Calculated properties

| compound | symmetry | system | method | remark | result | experiment |
|---|---|---|---|---|---|---|
| Ti2CTe2 | I4/mmm | As_{Te}, 1-in-10 replacement | LDA | doubtful: it includes the strain energy of another functional's geometry | substitutional energy 0.52 eV | - |
| MgCuZn2O4 | Pm | - | SevenNet-0 (machine-learned potential) | - | θD from elastic constants 361.5 K | - |
| LaYAl6 | P-6m2 | V_{Al}[0] (site 1 of 2), supercell size: 48 atoms | PBEsol | - | mean density of states in a window of roughly ±0.4 eV centred on EF 0.395 states/eV per atom | - |
| Sb6SeTe8 | P1 | V_{Te}[0] (site 2 of 8), vs. pure elements, 30 atoms/cell | PET-OMat-S (machine-learned potential) | - | formation energy 1.55 eV | - |
| γ-indium monoselenide | - | 2D sheet, 2-layer | PBE+D3(BJ) | - | ionization energy 5.62 eV | - |
| hafnia | P4_2/nmc | V_{Hf}[0], biaxially strained by -3% in the (001) plane, cell of 24 atoms | optB86b-vdW | - | calculated largest energy gap near the Fermi level 3.324 eV; calculated energy gap between occupied and unoccupied states 0.000 eV | undoped HfO2 (phase not stated): band gap 5.8 eV (approximate) |
| (110) B2 nickel monoaluminide surface | Pm-3m | slab thickness = 10.1 Å | PBEsol | - | mean density of states in a window of roughly ±0.2 eV centred on EF 0.507 states/eV per atom | - |
| (001) Ni3Al4 surface | C2/m | slab thickness = 4.5 Å | LDA | - | calculated bandgap energy 0.00 eV | - |